First-principles data

Within DD-PBE0 on HSE06 geometries, the Sr_Hf–Sr_Hf center in HfO2 (Pca2_1) (charge 0, spin 1, about C1 symmetry, nucleus: Sr with 8 O at 2.31 to 3.09 Å, part of the defect, 3.35 Å from the atom with the most spin) (remark: the electron may be partly the host's own; the isotropic part lacks core polarization) is found to have an isotropic ⁸⁷Sr hyperfine coupling constant of 0.04 MHz and an axial part (A∥ − A_iso)/2 of the ⁸⁷Sr hyperfine interaction of -0.03 MHz. Within DD-PBE0 on HSE06 geometries, Sr on Zr's site next to Ta on Zr's site in monoclinic ZrO2 (P21/c) (charge -2, spin 1/2, about C1 symmetry, nucleus: Sr with 7 O at 2.29 to 2.48 Å, part of the defect, 3.36 Å from the atom with the most spin) (remark: the isotropic part lacks core polarization) is found to have an isotropic ⁸⁷Sr hyperfine coupling constant of -0.04 MHz and an axial part (A∥ − A_iso)/2 of the ⁸⁷Sr hyperfine interaction of -0.12 MHz.